P_Si near the SiO$_2$/Si$_3$N$_4$ interface, 0.9 Å from interface 2 in a-SiO$_2$, coordinated by 1 N and 3 O | TASK (remark: one site in one model; shallow levels aren't counted) | stable charge with the Fermi level at the VBM of amorphous Si3N4: 1 e | stable charge with the Fermi level at the CBM of amorphous Si3N4: -1 e